Simulation summary

formula, symmetry, system, functional, remark, result
bare β-Si3N4(0001), -, "N atom (bonded to 2 C and Ta, and to Si of the surface; N-C 1.49 to 1.50 Å, N-Ta 2.38 Å, N-surface Si 1.85 Å) of intact adsorbed Ta(NMe2)5, coverage 0.67 per nm²", HSE06 ΔSCF on r²SCAN+rVV10 geometries, "not checked against measurements; the surface is metastable, as it has a lower form; at best metastable, as a reacted form is lower", "core-level N 1s binding-energy shift (relative to N bonded to 2 C and Ta in gaseous Ta(NMe2)5, a mean over 5 such atoms) 2.02 eV"
amorphous Ga-Zn oxide (Ga:Zn = 1:5), -, "Zn atom (bonded to 5 O; to 4 O without the defect; 3.73 Å from the defect) at an O vacancy holding two H (charge 0; as two H on metals; the missing O was bonded to 1 Ga and 3 Zn; nearest metals Ga at 1.6 Å, Zn at 2.1 Å, Zn at 2.2 Å, Zn at 3.0 Å and Zn at 3.5 Å)", LAK on r²SCAN geometries, such values missed their lab check; a learned potential made the glass; includes a lasting rearrangement of the glass, quadrupole coupling C_Q of ⁶⁷Zn 15.6 MHz
the aqueous cleavage of the Si-Ge bond of Si(GeH3)(OH)2-GeH3 (a cluster model of SiGe) by HF, -, "4 further explicit waters, etchant at 1 mol/L, associative path", ωB97M-V/C-PCM//B3LYP-D4, "this method missed its lab check; in ωB97M-V/SMD it lies below a neighboring minimum, so is no barrier from that side", "Gibbs energy of the third transition state relative to the separated reactants (H transfer, 25 °C) 41.9 kJ/mol"
tetragonal niobium arsenide, I41md, "freestanding (112) thin film (t = 0.68 nm), asymmetric slab of 6 atomic layers, ordered H adlayer (3.2 atoms/nm²) on the Nb-terminated top surface", PBEsol on rescaled r²SCAN geometries, this method missed its lab check on elements' work functions, work function (mean of the top and bottom faces) 4.32 eV